Compound; Symmetry; Case; Method; Remark; ΔE vs. the undeformed cell [meV/atom]
FeNbTe4; Pm; (001) in-plane biaxial strain of +1.5%; rev-vdW-DF2; doubtful; 3.416